DFT results

Formula; Case; Method; Remark; Transition-state energy relative to that on the clean surface, both referenced to the gas phase [eV]
reaction TiBr4* → TiBr3* + Br* on Al-terminated γ-TiAl(110) precovered with 6.6 C2H5 per nm²; lateral cell area: 1.37 nm²; optB88-vdW//rev-vdW-DF2; "the same calculation in rev-vdW-DF2 missed its lab check on clean surfaces' barriers; the barrier may be too high, as the path starts above the reactants' lowest state; the surface itself rearranges; the layer rearranges into a higher form than its reference, and a lower one may exist; may include a further rebuilding of the surface; it binds differently on the clean surface"; 3.36